First-principles data

At the MACE-MPA-0 (machine-learned potential) level, monoclinic CaMg2Tl4Al2 [C2/m, no. 12] shows an elastic Debye temperature of 116.8 K.
According to HSE06 hybrid DFT, monoclinic SrGa4O7 [C2/c, no. 15] (remark: doubtful: it includes the strain energy of another functional's geometry) has a formation energy of -2.2 eV per atom.